First-principles data

[DFT (PBEsol)] TaV2 Laves phase (space group #227), substitutional Co on the vanadium site, 1 in every 16 substituted: substitution energy E_sub = -1.4 eV
[hybrid DFT (HSE06)] In5AlP6 (space group #25), substitutional Hg on the In site (site 2 of 3), 1 in every 10 substituted (remark: doubtful: it includes the strain energy of another functional's geometry): substitution energy E_sub = 1.9 eV
[DFT (PBEsol)] Ta3Sn (space group #123), substitutional Bi on the Sn site, 1 in every 8 substituted: substitution energy E_sub = 1.4 eV
[DFT (r2SCAN)] La3CoBi (space group #140), substitutional Sn on the Bi site, 1 in every 6 substituted: substitution energy E_sub = 0.3 eV
[DFT (PBEsol)] Ag8Sn (space group I4/mmm), Cu substituting for Ag (next to 10 Ag and 2 Sn), 1 in 24: substitution energy E_sub = 0.3 eV
[DFT (r2SCAN)] Zr3TiWSi3 (space group #188), substitutional Hf on the Ti site, 1 in every 4 substituted: substitution energy E_sub = 0.3 eV
[MACE-MPA-0 (machine-learned potential)] Ta3Al2C (space group P4132), In substituting for Al, 1 in 8: substitution energy E_sub = 1.1 eV
[DFT (PBEsol)] Ni9Sn2Sb (space group #123), substitutional Pt on the Ni site (site 4 of 4), 1 in every 36 substituted: substitution energy E_sub = -0.1 eV